Calculated properties

PdCu2Li2 (space group R-3m) | HSE03 | average DOS within approximately ±0.2 eV of the Fermi level: 0.207 states/eV per atom
Y3Pt2Au3 (space group P-62m) | HSEsol | average DOS within approximately ±0.2 eV of the Fermi level: 0.500 states/eV per atom
BaCrS2 (space group P4/nmm) | TM | average DOS within approximately ±0.2 eV of the Fermi level: 0.144 states/eV per atom | spin polarization near the Fermi level: 76.73 % | largest atomic spin magnetic moment: 3.511 Bohr magnetons
ScPt5In2 (space group I4/mmm), -0.75% biaxial strain in the (001) plane | PBEsol | average DOS within approximately ±0.2 eV of the Fermi level: 0.317 states/eV per atom | E(ε) − E(0): 1.246 meV per atom | average in-plane stress (tensile positive): -1.580 GPa
TaNbN2 (space group Cm) | WC | average DOS within approximately ±0.2 eV of the Fermi level: 0.270 states/eV per atom
intermetallic TiAu₄ (space group #87), -1.5% uniaxial strain parallel to [110] | HSE06 | average DOS within approximately ±0.2 eV of the Fermi level: 0.387 states/eV per atom | E(ε) − E(0): 0.838 meV per atom | σ_uniaxial (tensile > 0): -0.987 GPa
intermetallic HfZrCo₂Zn₂ (space group #38), applied [010]–[100] shear of +4.5% | rMS-RPBEl | average DOS within approximately ±0.2 eV of the Fermi level: 0.558 states/eV per atom
magnesium mercury telluride Mg₄HgTe₅ (space group #166) | PBEsol | average DOS within approximately ±0.2 eV of the Fermi level: 0.240 states/eV per atom
intermetallic Ta₈Sn (space group #139) | r2SCAN | average DOS within approximately ±0.2 eV of the Fermi level: 0.958 states/eV per atom
platinum nickel silicide PtNi₃Si₂ (space group #187), under an applied pressure of 4.5 GPa | TM | average DOS within approximately ±0.2 eV of the Fermi level: 0.540 states/eV per atom
intermetallic Ca₂Au₅Al₂ (space group #123) | SG4 (remark: doubtful) | average DOS within approximately ±0.2 eV of the Fermi level: 0.410 states/eV per atom
intermetallic Mg₂PtPd₃ (space group #65) | HSE12s | average DOS within approximately ±0.2 eV of the Fermi level: 0.282 states/eV per atom